Calculated properties

compound  symmetry  case  theory  K_0 [GPa]
AuAg  R-3m, No. 166  -  BEEF-vdW  96
Ti3ZrRu4  C2/m  -  MACE-MPA-0 (machine-learned potential)  204
PtZr3S6Se2  R-3m  -  r²SCAN  43
FeCo2Rh  I4/mmm, No. 139  -  PET-OMat-S (machine-learned potential)  118
In3P2As  P-4m2, No. 115  P-4m2-ordered, unlike-pair fraction 44%  PET-OMAD-S (machine-learned potential)  61
NpSbTe  P4/nmm, No. 129  -  PET-OMat-S (machine-learned potential)  57
Zr3Ti2VCu2  C2, No. 5  -  PET-OMat-S (machine-learned potential)  101
UGe3  Pm-3m, No. 221  -  CHGNet 0.3.0 (machine-learned potential)  79